Simulation summary

scalar-relativistic LDA run on an isolated pair of neutral C and Se atoms, lowest electronic state found, head-on collision, by centre-of-mass energy (remark: not checked against measurements) finished: closest-approach distance at 1 eV = 1.245 Å, closest-approach distance at 3 eV = 1.214 Å, closest-approach distance at 10 eV = 1.132 Å, closest-approach distance at 30 eV = 0.997 Å, closest-approach distance at 100 eV = 0.782 Å, closest-approach distance at 300 eV = 0.564 Å
scalar-relativistic PBE0 run on isolated Cl⁰–Pb⁰ atom pair, lowest-energy electronic solution found, head-on encounter, energy as ECM (remark: not checked against measurements; lacks spin-orbit coupling, which matters here) finished: closest-approach distance at 1 eV = 1.863 Å, closest-approach distance at 3 eV = 1.791 Å, closest-approach distance at 10 eV = 1.634 Å, closest-approach distance at 30 eV = 1.415 Å, closest-approach distance at 100 eV = 1.124 Å
scalar-relativistic ωB97M-V run on isolated Ge⁰–Pd⁰ atom pair, lowest-energy electronic solution found, head-on encounter, energy as ECM (remark: not checked against measurements) finished: closest-approach distance at 1000 eV = 0.627 Å, closest-approach distance at 3000 eV = 0.4541 Å
scalar-relativistic r2SCAN run on an isolated pair of neutral Ge and Bi atoms, lowest electronic state found, head-on collision, by centre-of-mass energy (remark: not checked against measurements) finished: closest-approach distance at 300 eV = 0.940 Å, closest-approach distance at 1000 eV = 0.697 Å, closest-approach distance at 3000 eV = 0.510 Å
scalar-relativistic CCSD(T) run on isolated N⁰–Ru⁰ atom pair, lowest-energy electronic solution found, head-on encounter, energy as ECM (remark: not checked against measurements) finished: closest-approach distance at 1000 eV = 0.4237 Å, closest-approach distance at 3000 eV = 0.2755 Å
scalar-relativistic Hartree-Fock run on isolated Mg⁰–Au⁰ atom pair, lowest-energy electronic solution found, head-on encounter, energy as ECM (remark: not checked against measurements) finished: closest-approach distance at 1 eV = 1.977 Å, closest-approach distance at 3 eV = 1.819 Å, closest-approach distance at 10 eV = 1.574 Å, closest-approach distance at 30 eV = 1.320 Å, closest-approach distance at 100 eV = 1.039 Å, closest-approach distance at 300 eV = 0.791 Å
scalar-relativistic LDA run on isolated Na⁰–K⁰ atom pair, lowest-energy electronic solution found, head-on encounter, energy as ECM (remark: not checked against measurements) finished: closest-approach distance at 1 eV = 2.070 Å, closest-approach distance at 3 eV = 1.792 Å, closest-approach distance at 10 eV = 1.477 Å, closest-approach distance at 30 eV = 1.190 Å, closest-approach distance at 100 eV = 0.849 Å, closest-approach distance at 300 eV = 0.606 Å
scalar-relativistic Hartree-Fock run on isolated Be⁰–Hg⁰ atom pair, lowest-energy electronic solution found, head-on encounter, energy as ECM (remark: not checked against measurements) finished: closest-approach distance at 1000 eV = 0.4005 Å, closest-approach distance at 3000 eV = 0.256 Å
scalar-relativistic MP2 run on isolated Li⁰–Hf⁰ atom pair, lowest-energy electronic solution found, head-on encounter, energy as ECM (remark: not checked against measurements) finished: closest-approach distance at 300 eV = 0.528 Å, closest-approach distance at 1000 eV = 0.345 Å, closest-approach distance at 3000 eV = 0.2174 Å
scalar-relativistic CCSD(T) run on isolated Mo⁰–Pd⁰ atom pair, lowest-energy electronic solution found, head-on encounter, energy as ECM (remark: not checked against measurements; less sure, as one determinant describes the pair poorly) finished: closest-approach distance at 1 eV = 1.886 Å, closest-approach distance at 3 eV = 1.788 Å
scalar-relativistic LDA run on isolated B⁰–Ca⁰ atom pair, lowest-energy electronic solution found, head-on encounter, energy as ECM (remark: not checked against measurements) finished: closest-approach distance at 1000 eV = 0.3013 Å, closest-approach distance at 3000 eV = 0.1755 Å
scalar-relativistic CCSD(T) run on isolated H⁰–Al⁰ atom pair, lowest-energy electronic solution found, head-on encounter, energy as ECM (remark: not checked against measurements) finished: closest-approach distance at 1000 eV = 0.1048 Å
scalar-relativistic r2SCAN run on an isolated pair of neutral Ni and Zr atoms, lowest electronic state found, head-on collision, by centre-of-mass energy (remark: not checked against measurements) finished: closest-approach distance at 300 eV = 0.799 Å, closest-approach distance at 1000 eV = 0.599 Å, closest-approach distance at 3000 eV = 0.4185 Å
scalar-relativistic PBE0 run on an isolated pair of neutral N and Sn atoms, lowest electronic state found, head-on collision, by centre-of-mass energy (remark: not checked against measurements) finished: closest-approach distance at 1000 eV = 0.4484 Å, closest-approach distance at 3000 eV = 0.2871 Å
scalar-relativistic LDA run on isolated Ne⁰–Al⁰ atom pair, lowest-energy electronic solution found, head-on encounter, energy as ECM (remark: not checked against measurements) finished: closest-approach distance at 1000 eV = 0.3336 Å, closest-approach distance at 3000 eV = 0.2018 Å
scalar-relativistic ωB97M-V run on isolated Xe⁰–Ta⁰ atom pair, lowest-energy electronic solution found, head-on encounter, energy as ECM (remark: not checked against measurements) finished: closest-approach distance at 300 eV = 1.013 Å, closest-approach distance at 1000 eV = 0.751 Å, closest-approach distance at 3000 eV = 0.554 Å
scalar-relativistic r2SCAN run on isolated O⁰–Tc⁰ atom pair, lowest-energy electronic solution found, head-on encounter, energy as ECM (remark: not checked against measurements; r2SCAN's free Tc atom has a configuration that isn't the lowest in CCSD(T)) finished: closest-approach distance at 1 eV = 1.290 Å, closest-approach distance at 3 eV = 1.250 Å, closest-approach distance at 10 eV = 1.154 Å, closest-approach distance at 30 eV = 1.012 Å, closest-approach distance at 100 eV = 0.820 Å
scalar-relativistic ωB97M-V run on isolated Be⁰–Sr⁰ atom pair, lowest-energy electronic solution found, head-on encounter, energy as ECM (remark: not checked against measurements) finished: closest-approach distance at 1 eV = 2.561 Å, closest-approach distance at 3 eV = 2.024 Å, closest-approach distance at 10 eV = 1.432 Å, closest-approach distance at 30 eV = 1.096 Å, closest-approach distance at 100 eV = 0.789 Å, closest-approach distance at 300 eV = 0.543 Å
scalar-relativistic PBE0 run on isolated V⁰–Cs⁰ atom pair, lowest-energy electronic solution found, head-on encounter, energy as ECM (remark: not checked against measurements) finished: closest-approach distance at 1 eV = 2.267 Å, closest-approach distance at 3 eV = 2.022 Å, closest-approach distance at 10 eV = 1.727 Å, closest-approach distance at 30 eV = 1.448 Å, closest-approach distance at 100 eV = 1.139 Å, closest-approach distance at 300 eV = 0.873 Å
scalar-relativistic Hartree-Fock run on isolated Mg⁰–Pb⁰ atom pair, lowest-energy electronic solution found, head-on encounter, energy as ECM (remark: not checked against measurements; lacks spin-orbit coupling, which matters here) finished: closest-approach distance at 1 eV = 2.226 Å, closest-approach distance at 3 eV = 2.009 Å, closest-approach distance at 10 eV = 1.690 Å, closest-approach distance at 30 eV = 1.373 Å, closest-approach distance at 100 eV = 1.065 Å
scalar-relativistic PBE0 run on isolated Kr⁰–Ag⁰ atom pair, lowest-energy electronic solution found, head-on encounter, energy as ECM (remark: not checked against measurements) finished: closest-approach distance at 1 eV = 2.311 Å, closest-approach distance at 3 eV = 2.014 Å, closest-approach distance at 10 eV = 1.709 Å, closest-approach distance at 30 eV = 1.437 Å, closest-approach distance at 100 eV = 1.148 Å, closest-approach distance at 300 eV = 0.910 Å
scalar-relativistic ωB97M-V run on isolated He⁰–Cs⁰ atom pair, lowest-energy electronic solution found, head-on encounter, energy as ECM (remark: not checked against measurements) finished: closest-approach distance at 1000 eV = 0.2941 Å, closest-approach distance at 3000 eV = 0.170 Å
scalar-relativistic MP2 run on isolated Zr⁰–Tc⁰ atom pair, lowest-energy electronic solution found, head-on encounter, energy as ECM (remark: not checked against measurements; far from CCSD(T), as second order isn't enough) finished: closest-approach distance at 30 eV = 1.310 Å
scalar-relativistic MP2 run on isolated Co⁰–Ba⁰ atom pair, lowest-energy electronic solution found, head-on encounter, energy as ECM (remark: not checked against measurements) finished: closest-approach distance at 100 eV = 1.072 Å, closest-approach distance at 300 eV = 0.860 Å, closest-approach distance at 1000 eV = 0.630 Å, closest-approach distance at 3000 eV = 0.4524 Å
scalar-relativistic PBE0 run on isolated Kr⁰–Hf⁰ atom pair, lowest-energy electronic solution found, head-on encounter, energy as ECM (remark: not checked against measurements) finished: closest-approach distance at 300 eV = 0.925 Å, closest-approach distance at 1000 eV = 0.680 Å, closest-approach distance at 3000 eV = 0.503 Å
scalar-relativistic MP2 run on isolated Al⁰–V⁰ atom pair, lowest-energy electronic solution found, head-on encounter, energy as ECM (remark: not checked against measurements) finished: closest-approach distance at 1000 eV = 0.4298 Å, closest-approach distance at 3000 eV = 0.2787 Å
scalar-relativistic MP2 run on isolated Al⁰–Rb⁰ atom pair, lowest-energy electronic solution found, head-on encounter, energy as ECM (remark: not checked against measurements) finished: closest-approach distance at 1 eV = 2.406 Å, closest-approach distance at 3 eV = 2.081 Å, closest-approach distance at 10 eV = 1.681 Å, closest-approach distance at 30 eV = 1.353 Å, closest-approach distance at 100 eV = 1.014 Å, closest-approach distance at 300 eV = 0.729 Å
scalar-relativistic MP2 run on isolated Tc⁰–Ir⁰ atom pair, lowest-energy electronic solution found, head-on encounter, energy as ECM (remark: not checked against measurements; lacks spin-orbit coupling, which matters here; less sure, as one determinant describes the pair poorly; far from CCSD(T), as second order isn't enough) finished: closest-approach distance at 1 eV = 1.663 Å, closest-approach distance at 3 eV = 1.629 Å
scalar-relativistic CCSD(T) run on isolated Se⁰–Sr⁰ atom pair, lowest-energy electronic solution found, head-on encounter, energy as ECM (remark: not checked against measurements) finished: closest-approach distance at 3000 eV = 0.4379 Å
scalar-relativistic CCSD(T) run on isolated Al⁰–Xe⁰ atom pair, lowest-energy electronic solution found, head-on encounter, energy as ECM (remark: not checked against measurements) finished: closest-approach distance at 1 eV = 2.509 Å, closest-approach distance at 3 eV = 2.155 Å, closest-approach distance at 10 eV = 1.782 Å, closest-approach distance at 30 eV = 1.452 Å, closest-approach distance at 100 eV = 1.084 Å, closest-approach distance at 300 eV = 0.804 Å
scalar-relativistic r2SCAN run on an isolated pair of neutral Mn and Tc atoms, lowest electronic state found, head-on collision, by centre-of-mass energy (remark: not checked against measurements; r2SCAN's free Tc atom has a configuration that isn't the lowest in CCSD(T)) finished: closest-approach distance at 1 eV = 1.609 Å, closest-approach distance at 3 eV = 1.515 Å, closest-approach distance at 10 eV = 1.374 Å, closest-approach distance at 30 eV = 1.209 Å, closest-approach distance at 100 eV = 0.995 Å
scalar-relativistic PBE0 run on isolated Rh⁰–La⁰ atom pair, lowest-energy electronic solution found, head-on encounter, energy as ECM (remark: not checked against measurements) finished: closest-approach distance at 1 eV = 1.694 Å, closest-approach distance at 3 eV = 1.654 Å, closest-approach distance at 10 eV = 1.554 Å, closest-approach distance at 30 eV = 1.401 Å, closest-approach distance at 100 eV = 1.183 Å, closest-approach distance at 300 eV = 0.966 Å